Compound & Space group & Case & Theory & Remark & Equilibrium activation energy Q for diffusion via Al vacancies in the Al-rich limit, measured from its lowest-energy site [eV] & Activation energy for Al-vacancy-mediated diffusion at equilibrium under Sc-rich conditions, referenced to the most stable site [eV] \\
\hline
Al3Sc & Pm-3m & dissolved Mg, rich limits set by the pure elements or spontaneous vacancies, ignoring other compounds & optB86b-vdW on r2SCAN geometries & the same calculation in r2SCAN missed its lab check & 2.60 & 1.80 \\